First-principles data

r²SCAN run on an O vacancy with added Cl near the interface of amorphous SiO2 on amorphous InGaZnO4 (model 2), 6.6 Å into the amorphous InGaZnO4 from interface 1 (remark: one site in one model; a nearby site is lower; a lower state of another sort isn't counted; a lower structure may be missing; not checked against measurements) finished: energy gain on capture of a free Cl atom (positive if bound), Fermi level at the a-InGaZnO4 valence band maximum = 2.64 eV, energy gain on capture of a free Cl atom (positive if bound), Fermi level at the centre of the a-InGaZnO4 gap = 3.40 eV
HISS run on V_O with added Cl near the a-Al2O3/a-InGa3Zn2O8 interface, 0.7 Å from interface 1 on the amorphous Al2O3 side (remark: one site in one model; not checked against measurements) finished: energy required to remove the Cl atom to a free neutral atom at fixed defect charge +1 = 4.43 eV
r²SCAN run on an As dangling bond (backed by one Al, one Ga and one In) with added Cl near the interface of Al2O3 on As-terminated In0.5Ga0.5As(001), 0.8 Å into the In0.5Ga0.5As from interface 2, the lower As-terminated (001) face of In0.5Ga0.5As against Al2O3 (remark: one site in one model; the site was built around H, so may be tight; a lower structure may be missing; the passivant doesn't stay bonded at the defect; includes a wider rearrangement of the stack; the defect moves or rebonds away from this site; not checked against measurements) finished: E_bind(Cl) (isolated-atom reference, exothermic positive, E_F = E_CBM of In0.5Ga0.5As) = 3.27 eV
HSE06 run on an O vacancy with added Cl near the interface of amorphous Al2O3 on amorphous InGaZnO4, 2.4 Å into the amorphous InGaZnO4 from interface 1 (remark: one site in one model; not checked against measurements) finished: energy required to remove the Cl atom to a free neutral atom at fixed defect charge +1 = 3.89 eV